Crystal & Symmetry & System & Theory & Result \\
\hline
NaSb2NbO6 & P4mm & at 1 GPa & optB86b-vdW & mean electron mass 0.57 m_e \\
iron cobalt silicide (FeCoSi) & P$\bar{3}$m1 & +2.4% biaxial strain in the (0001) plane & PBE & net moment 0.98 μB/atom \\
Al1 As4 B3 & Imm2 & - & PBE+D3(BJ) & volume 19.0 Å³/atom \\
In3Ga & Cmmm & -4.5% biaxial strain in the (100) plane & r2SCAN & lattice constant a 6.884 Å; lattice constant b 9.160 Å; lattice constant c 3.077 Å; density 7.090 g/cm³; mean distance to the nearest neighbour 3.077 Å; shortest distance from In to its first shell of neighbours 3.077 Å \\